Li₃(TeO₃)(OH) in P2₁/m by r2SCAN+rVV10 → O 2p electron count per atom (filled states) 5.2, mean energy of the filled oxygen 2p states measured from the valence band edge -2.13 eV
YScZn in P6₃/mmc by r²SCAN → first-neighbor distance r(Y–Zn) 2.87 Å, distance between nearest scandium atoms 3.21 Å
Rb₃PaPu₂S₆ in C2/m by r2SCAN+rVV10 → computed band gap of the insulating spin channel 3.38 eV
SbTeCl in P6₃mc by r2SCAN shifted to the HSE06 gap + spin-orbit coupling → n(E ⊥ c) at 589 nm 4.30, refractive index along the c axis at 589 nm 3.39
La3MoO6 in R-3 by r2SCAN+U → splitting between the top valence band and the next same-spin band 0.03 eV
SrAg₅Ga₇ in Imm2 by r²SCAN → Ag 4d electron count per atom (filled states) 9.8, normalized first moment of the occupied Ag 4d projected density of states about EF -5.48 eV, Ga 4s electron count per atom (filled states) 1.3, normalized first moment of the occupied Ga 4s projected density of states about EF -6.09 eV, Ga 4p electron count per atom (filled states) 2.3, normalized first moment of the occupied Ga 4p projected density of states about EF -3.55 eV
RbTlAl₂Cl₈ in R3̄ by r2SCAN+rVV10 → main component Vzz of the EFG tensor at Rb -3.12 ×10²¹ V/m², ηQ(Rb) 0.00, unsigned quadrupole coupling constant (QCC) of Rb 10.1 MHz, highest Rb NQR frequency 5.03 MHz, main component Vzz of the EFG tensor at Tl 1.38 ×10²¹ V/m², ηQ(Tl) 0.00
RbTl(SeH)₂ in I4/m by r2SCAN+rVV10 → main component Vzz of the EFG tensor at Rb -0.64 ×10²¹ V/m², ηQ(Rb) 0.00, unsigned quadrupole coupling constant (QCC) of Rb 2.06 MHz, highest Rb NQR frequency 1.03 MHz, main component Vzz of the EFG tensor at Tl -1.49 ×10²¹ V/m², ηQ(Tl) 0.00